Computed values

| formula | symmetry | case | method | theoretical direct band gap [eV] |
|---|---|---|---|---|
| orthorhombic Ba$_{2}$MgSe$_{3}$ | Immm | - | DFT (LDA) | 1.787 |
| orthorhombic La$_{4}$O$_{4}$TeS | Cmmm | -0.8% (100) biaxial strain | hybrid DFT (HSE06) | 3.410 |
| HgMg2S2Se | R3m | - | hybrid DFT (HSE06) | 1.597 |
| NaHO | Cmc21 | - | hybrid DFT (HSE06) | 5.495 |
| monoclinic ordered Sn$_{0.25}$Si$_{0.25}$Ge$_{0.5}$ | C2/m | - | HISS | 0.911 |
| cubic ordered Mg$_{0.25}$Hg$_{0.75}$Te | P-43m | - | MGGAC | 1.205 |
| tetragonal BeMgSe$_{2}$ | P-4m2 | - | r2SCAN50 | 6.164 |
| monoclinic Zn$_{7}$Se$_{4}$S$_{2}$Te | Cm | - | GLLB-SC | 1.605 |